First-principles data

formula & case & theory & remark & As 3d5/2 XPS binding energy referred to the vacuum level of the surface before adsorption and calibrated to a single measured peak [eV] \\
\hline
bare GaAs(110) & surface As atom (bonded to 3 Ga, and to Si of the adsorbate; 0.2 Å below the adsorbate-free surface's top heavy atom) beside the adsorbed product of the step SiMe3(NMe2) → SiMe3* + NMe2*, coverage 0.74 per nm² & PBEsol ΔSCF on r²SCAN+rVV10 geometries & its lab check passed, but had no case like this; its calibration, in a metal, may not carry over; the product may have lower forms & 45.94 \\